Computed values

According to DFT-r2SCAN, a strontium dopant on an aluminum site in AlN (net spin 1 μB at charge 0 and 0 μB at charge -1) (remark: such values missed their lab check) has a relaxation energy in charge state 0, from the equilibrium geometry of charge state -1 of 0.47 eV, a Huang-Rhys parameter for charge state 0, from the relaxed geometry of charge state -1 of 12, an effective phonon energy ħΩ in charge state 0, along the 0/-1 configuration coordinate of 27 meV, a relaxation energy in charge state -1, from the equilibrium geometry of charge state 0 of 0.72 eV, a Huang-Rhys parameter for charge state -1, from the relaxed geometry of charge state 0 of 18 and an effective phonon energy ħΩ in charge state -1, along the 0/-1 configuration coordinate of 31 meV.